Computed values

tetragonal NbCu<sub>4</sub>Al<sub>8</sub> (I4/mmm, tetragonal) by r2SCAN -> magnetic moment 0.00 μB/atom
cubic Mn<sub>4</sub>Ni<sub>5</sub>Sb<sub>4</sub> (P-43m, cubic) by r2SCAN -> magnetic moment 1.30 μB/atom
orthorhombic SrAl<sub>2</sub>S<sub>4</sub> (C222, orthorhombic) by r2SCAN+rVV10 -> magnetic moment 0.00 μB/atom
Pd8P (Pnma) by r2SCAN -> magnetic moment 0.00 μB/atom
monoclinic HfSeS (P2<sub>1</sub>/m, monoclinic) by r2SCAN+rVV10 -> magnetic moment 0.00 μB/atom
Ba2SiSe4 (P21/m) by r2SCAN+rVV10 -> magnetic moment 0.00 μB/atom
hexagonal LaCl3 (P63/m) by r2SCAN -> magnetic moment 0.00 μB/atom
cubic double perovskite Ba<sub>2</sub>BiTaO<sub>6</sub> by r2SCAN -> magnetic moment 0.00 μB/atom
tetragonal Ba<sub>3</sub>GeO<sub>5</sub> (I4/mcm, tetragonal) by r2SCAN -> magnetic moment 0.00 μB/atom
orthorhombic Cs<sub>2</sub>Li<sub>3</sub>YO<sub>4</sub> (Ibam, orthorhombic) by PBE -> magnetic moment 0.00 μB/atom
monoclinic InIO<sub>5</sub> (C2/m, monoclinic) by HSE06+D3 -> magnetic moment 0.00 μB/atom
trigonal CeZrRe<sub>3</sub>Ru (P-3m1, trigonal) by PBE -> magnetic moment 0.00 μB/atom
rhombohedral Nb<sub>2</sub>CSe<sub>2</sub> (R-3m, rhombohedral) by r2SCAN+rVV10 -> magnetic moment 0.00 μB/atom
PaSn2O4Cl (P4/mmm) by r2SCAN -> magnetic moment 0.00 μB/atom
Sc2In4N (Amm2) by r2SCAN -> magnetic moment 0.00 μB/atom
CsAu(BrO3)4 (C2) by r2SCAN -> magnetic moment 0.00 μB/atom
cubic K<sub>3</sub>BiS<sub>3</sub> (P2<sub>1</sub>3, cubic) by r2SCAN+rVV10 -> magnetic moment 0.00 μB/atom
tetragonal AcPtSn (I4<sub>1</sub>md, tetragonal) by r2SCAN+rVV10 -> magnetic moment 0.00 μB/atom
Na5TeCl3 (Cm) by r2SCAN+rVV10 -> magnetic moment 0.00 μB/atom
tetragonal rubidium tetrachloroplatinate (Rb2PtCl4) (P4/mmm) by r2SCAN+rVV10 -> magnetic moment 0.00 μB/atom
monoclinic ThTeCl<sub>2</sub> (P2<sub>1</sub>/m, monoclinic) by r2SCAN+D4 -> magnetic moment 0.00 μB/atom
HfPoSe (Pnma) by r2SCAN -> magnetic moment 0.00 μB/atom
tetragonal AuPb<sub>2</sub> (I4/mcm, tetragonal) by PBE -> magnetic moment 0.00 μB/atom
monoclinic AuSe (P2/m, monoclinic) by r2SCAN+D4 -> magnetic moment 0.00 μB/atom